With r2SCAN+rVV10, we obtain for PtO2(NO2)(NO3) in P21/m a magnetic moment of 0.0 μB/atom.
With r2SCAN, we obtain for Ti5NiN in Cmcm a magnetic moment of 0.0 μB/atom.
With r2SCAN+rVV10, we obtain for BaMgP2 in Pnma a magnetic moment of 0.0 μB/atom.
With r2SCAN, we obtain for Ca4SnO5 in P2/m a magnetic moment of 0.0 μB/atom.
Calculations on CuHfVO5 in Pnma with r2SCAN yield a magnetic moment of 0.0 μB/atom.
Calculations on YRhOsS5 in P6_3mc with r2SCAN+rVV10 yield a magnetic moment of 0.0 μB/atom.
With r2SCAN+rVV10, we obtain for NbRuWTe6 in Pmn2_1 a magnetic moment of 0.0 μB/atom.
Calculations on SrCrSnAs2 in Cmcm with r2SCAN yield a magnetic moment of 0.0 μB/atom.
Calculations on PdRu2O4 in Ima2 with r2SCAN (remark: the magnetic order is undecided) yield a magnetic moment of 0.0 μB/atom.
Calculations on ScNi4P2 in P42/mnm with r2SCAN yield a magnetic moment of 0.0 μB/atom.
With r2SCAN, we obtain for Nb3CrGaN in P2_13 a magnetic moment of 0.0 μB/atom.
Calculations on Nd2Tb4O9 in P2/m with r2SCAN (remark: 4f moments left out) yield a magnetic moment of 0.0 μB/atom.